{"compound": "initially bare hexagonal La2O3(0001), after replacing 7.5 O per nm² by 2 F each", "system": "1.20 nm² cell", "method": "r2SCAN+rVV10", "remark": "a rebuilt layer, which a real surface needn't reach", "shift of the vacuum level from the unmodified surface, relative to the potential deep in the slab [eV]": -0.22}
{"compound": "bare InP(110) following bromine adsorption, 2.7 × 10¹⁴ cm⁻² Br added", "system": "1.47 nm² surface cell", "method": "rev-vdW-DF2//r2SCAN+rVV10", "remark": "a rebuilt layer, which a real surface needn't reach; r2SCAN+rVV10 missed its lab check on level shifts", "shift of the vacuum level from the unmodified surface, relative to the potential deep in the slab [eV]": 0.85}
{"compound": "mixed Cl/F-terminated Ge(100)-(2×1), made from the one-Cl-per-dimer-atom surface by replacing 1.6 Cl per nm² with F", "system": "1.28 nm² surface cell", "method": "rev-vdW-DF2//r2SCAN+rVV10", "remark": "r2SCAN+rVV10 missed its lab check on level shifts", "shift of the vacuum level from the unmodified surface, relative to the potential deep in the slab [eV]": 0.14}